Simulation summary

Formula  Functional  Remark  Result
S45Ge36As19 glass  r2SCAN+D3  a learned potential made the glass  calculated gap without tail states 1.70 eV
As41Te32Ge27 glass  r2SCAN with HSE06's shift  a learned potential made the glass  refractive index at 1550 nm 4.347
glassy Ca59Zr20Ti16P5  r2SCAN  a learned potential made the glass  density 2.573 g/cm³; mean coordination 12.0; mean bond length 3.552 Å; formation energy 0.0543 eV/atom
Si0.5Ca0.42Al0.08O0.77N0.51 glass  r2SCAN+rVV10  a learned potential made the glass  density 2.920 g/cm³; Young's modulus 105 GPa; mean coordination of the cations 4.86; mean bond length 2.081 Å; formation energy -2.41 eV/atom
C87B8N5 glass (density 2.814 g/cm³)  r2SCAN+rVV10  a learned potential made the glass  Young's modulus 493 GPa; mean coordination 3.44; mean bond length 1.503 Å; formation energy 0.516 eV/atom; pressure 6.3 GPa
P10Se60Te30 glass  r2SCAN+rVV10  a learned potential made the glass  density 4.654 g/cm³; Young's modulus 16.4 GPa; mean coordination 2.22; mean bond length 2.490 Å; formation energy 0.0817 eV/atom
amorphous Fe77B18Nb5  r2SCAN  a learned potential made the glass  density 7.482 g/cm³; mean coordination 12.2; mean bond length 2.501 Å; formation energy 0.0326 eV/atom
amorphous Si56B34P10 oxide  r2SCAN with HSE06's shift  a learned potential made the glass  calculated Tauc gap 8.25 eV; refractive index at 633 nm 1.445
amorphous Ge50Sb13Ga6S31  r2SCAN with HSE06's shift  a learned potential made the glass; this method failed a lab check: Tauc gap, between like materials  calculated Tauc gap 0.636 eV
amorphous Co85P15  r2SCAN  a learned potential made the glass  density 8.343 g/cm³; mean coordination 12.2; mean bond length 2.486 Å; formation energy -0.0439 eV/atom
Y2O3-SiO2-Al2O3 glass (molar ratio 28.8:48.5:22.7)  r2SCAN with HSE06's shift  a learned potential made the glass  calculated Tauc gap 6.20 eV; refractive index at 633 nm 1.754
amorphous Ge5Te63Se32  r2SCAN with HSE06's shift  a learned potential made the glass  refractive index at 1550 nm 4.291